{"formula": "clean Ag(111) single-crystal surface", "case": "ordered monolayer of the sulfonic acid C8H18O3S (R-SO3H → RSO3* + ½ H2, R = octyl)", "xc": "BEEF-vdW on rev-vdW-DF2 geometries", "remark": "this kind of calculation missed its lab check", "surface density that minimises the energy per adsorbed molecule (3.47, 3.97 and 4.63 compared) [molecules/nm²]": 3.97}
{"formula": "monoclinic hafnia", "sg": "P2_1/c, no. 14", "case": "complex formed by a N dopant on an O site and a N dopant on an O site, O sites: CN = 3 to Hf, d_avg = 2.08 Å, and CN = 3 to Hf, d_avg = 2.08 Å, M = 1 μB (q = +3), 2 μB (q = +2), metastable at q = +2", "xc": "HISS", "remark": "it has rearranged away from the named sites; the host also self-traps holes; such barriers missed their lab check, and real ones can be far lower", "classical hole trapping barrier from configuration-coordinate potential energy curves, defect charge +2 before capture [eV]": 0.26, "Marcus activation energy for hole capture by the defect in charge state +2 [eV]": 0.24}
{"formula": "m-HfO2(001)/a-SiO2 heterostructure", "case": "Hf atom (bonded to 6 O at 2.04 to 2.17 Å; 2.1 Å from the defect's centre; 1.6 Å into the monoclinic HfO2 from the interface) at an O vacancy (charge +2; 0.7 Å into the monoclinic HfO2 from the interface) in a stack", "xc": "PBEsol ΔSCF on HSE06 geometries", "remark": "atoms' shifts narrowly missed their lab check; one small model of the interface; the frozen core made Hf's shifts 21% too large in test molecules", "Hf 4f CLS vs. the same atom with the defect absent [eV]": 1.10, "initial-state contribution to the Hf 4f core-level shift relative to the same atom without the defect [eV]": 1.14, "ΔE_B^final(Hf 4f), screening term only, vs. the same atom without the defect [eV]": -0.04}
{"formula": "O_i at the SiO2/Al0.25Ga0.75N interface for both polarities of Al0.25Ga0.75N", "case": "0.4 Å into the amorphous SiO2 from interface 2, the N face, (000-1), of Al0.25Ga0.75N against SiO2, bonded to 1 N + 1 Si at charge +1, bonded to 1 Al + 1 Ga + 1 Si at charge -2", "xc": "DFT-HSE06", "remark": "one site in one model; a metastable level; not converged with the cell's size; this method missed its lab check", "E_t − E_v (-1/-2), Al0.25Ga0.75N [eV]": 2.60, "trap level (-1/-2) below E_C of Al0.25Ga0.75N [eV]": 1.12, "defect level (-1/-2) above E_V of a-SiO2 [eV]": 3.46, "(-1/-2) charge transition level below the CBM of amorphous SiO2 [eV]": 4.01}
{"formula": "the reaction CH3OH* → CH2OH* + H* on Ru(0001) precovered with 3.1 Me-amd per nm²", "case": "1.59 nm² cell, Me-amd: N,N'-dimethylacetamidinate", "xc": "optB88-vdW//rev-vdW-DF2", "remark": "not checked against measurements", "reaction energy at infinite separation of the adsorbed species [eV]": -0.01}
{"formula": "the reaction cyclo[CH2CH2CH2CH2CH2CH2CH2CH2]* → cyclo[CH2CH2CH2CH2CH2CH2CH2CH]* + H* on Rh(100)", "xc": "rev-vdW-DF2", "C-H separation at the saddle point for the dissociating bond [angstrom]": 1.63, "imaginary frequency of the transition state (magnitude, rigid slab) [cm-1]": 580, "q_Bader(ads) at the TS [e]": -0.02, "ZPE correction to the forward barrier [eV]": -0.20}
{"formula": "Al7BN8", "sg": "Cm", "case": "Ni on B's site, an ordered alloy", "xc": "DFT-HSE06", "remark": "this method missed its lab check on levels", "zero-phonon line (ZPL) for electron capture at q = 0 [eV]": 3.44, "relaxation energy E_rel (electron capture, initial charge 0) [eV]": 0.72, "mean phonon energy E_ph for capture of an electron by the 0 charge state [meV]": 87, "Huang–Rhys factor (lower bound) for electron capture in the 0 charge state": 8.2, "classical nonradiative multiphonon (NMP) barrier for electron capture in charge state 0 [eV]": 2.57, "emission maximum assuming radiative electron capture by a center of charge 0 [eV]": 2.72}
{"formula": "amorphous In-Ga-Zn oxide (In:Ga:Zn = 3:1:2)", "case": "O atom (of a hydroxyl; neighbours Zn at 1.89 Å (which has 4 O), Zn at 1.97 Å (5 O); H at 0.968 Å; 0.97 Å from the defect) at interstitial H (charge -1; as a hydroxyl; nearest metals Zn at 2.4 Å, Zn at 2.5 Å, Ga at 2.9 Å, Ga at 3.2 Å and In at 3.3 Å)", "xc": "DFT-r2SCAN", "remark": "not checked against measurements; a learned potential made the glass; it may ionize in a larger cell; metals trap two of the electrons, and in HSE06 such forms are almost never as stable as charge +1; includes a lasting rearrangement of the glass; without the cell's charged background, about 0.2 eV higher per unit of positive charge; with the core hole its sign may differ", "initial-state ΔBE(O 1s) vs. the O mean in the defect-free film [eV]": 0.23, "O 1s binding energy shift in the initial-state approximation, relative to the same atom without the defect [eV]": 0.50}
{"formula": "amorphous InGaO_x (In/Ga = 1/5)", "case": "In atom (bonded to 6 O; 3.82 Å from the defect) at an O vacancy with one H 2.8 Å away (charge -1; as H on metal; the missing O was bonded to 3 Ga; the metals nearest to the vacant site are Ga at 1.5 Å, Ga at 1.7 Å, Ga at 2.2 Å, Ga at 3.2 Å and Ga at 3.3 Å)", "xc": "DFT-r2SCAN", "remark": "not checked against measurements; a learned potential made the glass; metals trap two of the electrons, and in HSE06 such forms are almost never as stable as charge +1; without the cell's charged background, about 0.2 eV higher per unit of positive charge; with the core hole its sign may differ", "initial-state ΔBE(In 1s) vs. the In mean in the defect-free film [eV]": -0.73, "In 1s binding energy shift in the initial-state approximation, relative to the same atom without the defect [eV]": 0.00}
{"formula": "free-standing (100) slab of polar orthorhombic (Pca21) Hf0.5Zr0.5O2 with 6 cation layers", "case": "polar c axis, Hf/Zr ordered in alternate planes, 1 × 2 lateral cell, clean slab, 2 substitutional Dy at Hf sites with 1 vacant O site per 51 Å² cell, dopants in the middle of the slab", "xc": "r²SCAN on r²SCAN+rVV10 geometries", "remark": "not checked against measurements; the doped film is only metastable; includes a rearrangement of a face; its sign can depend on which middle layer the dopants took", "dopant-induced change in the vacuum energy difference across the slab (surface with higher E_vac before doping minus the opposite surface) [eV]": -0.42}
{"formula": "InAlP2 (P-4m2) with C on 6.25% of the In sites (6.8×10²⁰ cm⁻³)", "case": "ordered alloy, periodic array of neutral dopants, at the undoped r2SCAN lattice, site symmetry m, no spin-orbit coupling", "xc": "LAK on r²SCAN geometries", "remark": "not checked against measurements; another form is close in energy, and other methods may prefer it", "calculated mean energy of the lowest majority-spin impurity band in the gap above the valence band edge [eV]": 0.44, "calculated bottom of the lowest majority-spin impurity band in the gap, above the valence band edge [eV]": 0.35, "calculated top of the lowest majority-spin impurity band in the gap above the valence band edge [eV]": 0.48, "electron occupancy of the lowest spin-up (majority) impurity band in the gap [%]": 100, "localization on C of the lowest majority-spin impurity band in the gap [%]": 31, "localisation on the atoms neighbouring C of the lowest majority-spin in-gap impurity band [%]": 32}
{"formula": "barium zirconate", "sg": "Pm-3m, no. 221", "case": "cubic perovskite, ideal tensile test along [100], cell free to relax under zero stress in the other components", "xc": "DFT-r2SCAN", "volume strain ε_V in tension at ε = 1% [%]": 0.6, "volume strain ε_V in tension at ε = 2.5% [%]": 1.5}
{"formula": "clean NiSi(010) (Pnma setting, b the shortest axis)", "case": "F atom (in F2S; bonded to S; F-S 1.63 Å) of reacted SF4 (split into F2S (on Ni) and 2 × F (on Si)), surface coverage 0.89 nm⁻²", "xc": "RPBE ΔSCF on r²SCAN+rVV10 geometries", "remark": "its lab check passed, but had no case like this; the thin slab distorts; the surface is metastable, as it has a lower form; other products may be lower", "E_B(F 1s) (E_F = 0, calibrated to one experimental line) [eV]": 684.82}
{"formula": "gas-phase exchange reaction Nb(N(CH3)2)5 + SiH2Cl2 → Nb(N(CH3)2)4Cl + SiH2ClN(CH3)2", "xc": "PW6B95-D3(BJ)//ωB97X-D3(BJ)", "remark": "not checked against measurements", "298 K activation enthalpy for the singlet channel measured from the separated-reactant asymptote [kJ/mol]": 8.3}
{"formula": "polar Pca2₁ phase of HfO2 with 6.25 cat.% Na and compensating vacancies on 4.69% of O sites", "case": "fully relaxed, single Hf30Na2O61 SQS", "xc": "DFT-r2SCAN", "remark": "not checked against measurements", "isotropic aggregate bulk modulus, (K_V + K_R)/2 [GPa]": 193, "Hill-averaged shear modulus [GPa]": 86}
{"formula": "orthorhombic PZO", "case": "Ag interstitial, chemical potentials referenced to the elemental phases", "xc": "DFT-HSE06", "remark": "a lower state may be missing; not checked against measurements", "ΔH_f (E_F = E_VBM + E_g/2) [eV]": 2.40, "most stable charge state with the Fermi level at midgap [e]": 1, "defect formation energy ΔH_D,q (q = +3, E_F = E_V) [eV]": -0.95, "defect formation energy ΔH_D,q (q = +1, E_F = E_V) [eV]": 0.44, "defect formation energy ΔH_D,q (q = -1, E_F = E_V) [eV]": 7.23}
{"formula": "α-quartz silica", "sg": "P3_221, no. 154", "case": "complex formed by an O monovacancy and a C dopant on an O site, net magnetization 1 μB (q = +1), 2 μB (q = 0)", "xc": "HISS", "remark": "the spin is unsure; a lower electronic state was found; such values missed their lab check", "Franck–Condon energy E_FC in final charge state +1, from the ground-state geometry of initial charge state 0 [eV]": 2.34, "Huang–Rhys factor S for relaxation in charge state +1 from the geometry of charge state 0": 62, "energy of the effective phonon mode at charge +1, 1D configuration coordinate for the +1/0 transition [meV]": 34, "Franck–Condon energy E_FC in final charge state 0, from the ground-state geometry of initial charge state +1 [eV]": 3.08, "Huang–Rhys factor S for relaxation in charge state 0 from the geometry of charge state +1": 60, "energy of the effective phonon mode at charge 0, 1D configuration coordinate for the +1/0 transition [meV]": 48}
{"formula": "hydroxylated α-Al2O3(0001) surface (15.3 bridging OH/nm²)", "case": "etch step *Al + *OH + HF(g) + H2O(g) → *Al-F + H2O(g) + H2O(g) (HF turning OH into H2O, with H2O as the proton's relay), 1.37 nm² supercell", "xc": "r²SCAN+rVV10", "remark": "not checked against measurements", "E_coads of both molecules before reaction (negative if bound) [eV]": -1.39, "ΔE (separated reactants → separated products, best site) [eV]": -0.74}
{"formula": "the transition state of the gas-phase protolysis TaI5 + (CH3)2NNH2 → Ta(CH3N(CH3)NH)I4 + HI", "case": "singlet path, step 2 of 2", "xc": "ωB97X-D3(BJ)", "magnitude of the imaginary wavenumber [cm-1]": 389, "Hirshfeld partial charge summed over the first reactant's atoms [e]": -0.24}
{"formula": "β-Si3N4(0001) surface with 6.0 NH2 and 6.0 NH groups per nm²", "case": "Cl atom (in a molecule with no bond to the surface; bonded to Hf; one of 2 alike) of intact adsorbed HfCp2Cl2, surface coverage 0.67 nm⁻²", "xc": "r²SCAN+rVV10", "Cl–Hf bond length [angstrom]": 2.39, "height relative to the topmost heavy atom of the surface before adsorption [angstrom]": 6.2}
{"formula": "O3 adsorbed on Ir(111) precovered with 2.5 Me-amd per nm²", "case": "1.61 nm² cell, Me-amd: N,N'-dimethylacetamidinate", "xc": "optB88-vdW//rev-vdW-DF2", "remark": "the same calculation in rev-vdW-DF2 missed its lab check on clean surfaces; includes a transfer of charge that depends on the cell, and is probably overstated; an adsorbed state may be short-lived; only a state on top of the layer, and a chemisorbed one may have been missed; it may split as it lands", "adsorption energy (negative values indicate binding) [eV]": -1.33}
{"formula": "amorphous In-Zn oxide (In:Zn = 2:1)", "case": "In atom (bonded to 5 O at 2.07 to 2.20 Å), defect-free, quenched sample 5", "xc": "DFT-r2SCAN", "remark": "such values missed their lab check, which had only other elements; a learned potential made the glass", "¹¹⁵In quadrupole coupling C_Q (eQV_zz/h) [MHz]": 166, "EFG tensor asymmetry": 0.36}
{"formula": "β-Ga2O3(100) slab in vacuum (6 cation layers, bulk space group C2/m)", "case": "indexed on a 12.2 × 3.0 × 5.8 Å cell, 2×1 cell, bare, doped with 1 Mg for Ga and 1 interstitial H per 35 Å² cell, dopants in the outermost cation layer", "xc": "one-shot HSE06 on r²SCAN+rVV10 orbitals and geometries", "remark": "the same calculation in r2SCAN+rVV10 missed its lab check", "energy of segregation from the centre of the film (negative if favourable) [eV per Mg]": -0.463}
{"formula": "gaseous Sn(Me-amd)2", "case": "name: bis(N,N'-dimethylacetamidinato)tin", "xc": "r²SCAN-D4//ωB97X-D3(BJ)", "remark": "not checked against measurements; the ion is at best metastable; a dipole-bound anion wouldn't show in this basis", "adiabatic electron affinity (AEA) for forming the rearranged anion [eV]": -0.01}
{"formula": "amorphous GaZnO_x (Ga/Zn = 1/5)", "case": "Zn atom (neighbours O at 1.94, 1.98 and 2.03 Å; H at 1.68 Å; nearest metal Zn at 2.90 Å; 1.68 Å from the defect) at an O vacancy holding two H (charge 0; as two H on metals; the missing O was bonded to 4 Zn; nearest metals Zn at 2.0 Å, Zn at 2.1 Å, Zn at 2.4 Å, Zn at 2.8 Å and Zn at 2.9 Å)", "xc": "LAK ΔSCF on r²SCAN geometries", "remark": "not checked against measurements; a learned potential made the glass; includes a lasting rearrangement of the glass", "Zn 2p binding energy relative to the average for zinc in the defect-free film [eV]": 0.66}
{"formula": "Hf(NH)I* → HfI* + NH* on Hf/N-terminated HfN(100)", "xc": "harmonic transition-state theory on RPBE//rev-vdW-DF2", "remark": "the saddle is mainly another motion than the bond's breaking", "log₁₀ of the forward rate constant k_f (s⁻¹) at 200 °C": -15.4, "log₁₀ of the forward rate constant k_f (s⁻¹) at 300 °C": -10.6, "log₁₀ of the forward rate constant k_f (s⁻¹) at 400 °C": -7.2, "300 °C reverse rate constant per site at unit coverages, log10(k/s⁻¹)": 7.6}
{"formula": "a Ge vacancy near the interface of SiO2 on Ge(001)", "case": "3.4 Å into the Ge from interface 1, at a site bonded to 4 Ge", "xc": "DFT-HSE06", "remark": "one site in one model; this method missed its lab check", "73Ge isotropic hyperfine interaction at the main spin-bearing atom, charge state -1 [MHz]": -291.7}
{"formula": "first transition state in aqueous cleavage of the Ge-Si bond of Ge(SiH3)3-SiH3 (cluster model of SiGe) by OH⁻ with N(CH3)4⁺", "case": "3 further explicit waters, etchant at 1 mol/L, its parts already together, direct path with no adduct; at this point: Ge-O forms and Ge-Si breaks", "xc": "ωB97M-V/SMD//B3LYP-D4", "Ge(central)–Si(leaving) Wiberg index": 0.78, "partial charge on the central Ge from IAO population analysis [e]": -0.03, "q_IAO(leaving Si) [e]": 0.18, "Wiberg bond order of the Ge–O bond being formed": 0.22}
{"formula": "the reaction HCHO* → CH2* + O* on Mo(110) precovered with 1.7 PhEt per nm²", "case": "1.75 nm² cell, PhEt: ethylbenzene", "xc": "r²SCAN+rVV10//rev-vdW-DF2", "remark": "the same calculation in rev-vdW-DF2 missed its lab check on clean surfaces' barriers; the search may have missed a lower arrangement of the layer", "activation energy (E_a) relative to the adsorbed reactant state [eV]": 0.47, "reverse E_a relative to isolated adsorbed products [eV]": 2.23}
{"formula": "the reaction C2* → 2 C* on Al-terminated D023-ZrAl3(110)", "xc": "RPBE//rev-vdW-DF2", "activation energy (E_a) relative to the adsorbed reactant state [eV]": 1.70}
{"formula": "the gas-phase protolysis Al(CH3)2(NH2) + NH3 → Al(CH3)(NH2)2 + CH4", "xc": "PBE0-D3(BJ)//ωB97X-D3(BJ)", "remark": "the same calculation in ωB97M-V missed its lab check on activation energies", "298 K activation enthalpy for the singlet channel measured from the separated-reactant asymptote [kJ/mol]": 24.9}
{"formula": "diamond cubic Si", "sg": "Fd-3m", "case": "Au on Si's site next to N on Si's site, net spin 2 μB at charge 0 and 1 μB at charge -1", "xc": "r²SCAN + one-dimensional multiphonon theory with HSE06 coupling", "remark": "the spin is unsure; from an extrapolated curve; such values missed their lab check badly, and real capture can be far faster", "direct multiphonon electron capture cross-section at 300 K, charge state 0 [cm²]": 3.3e-17}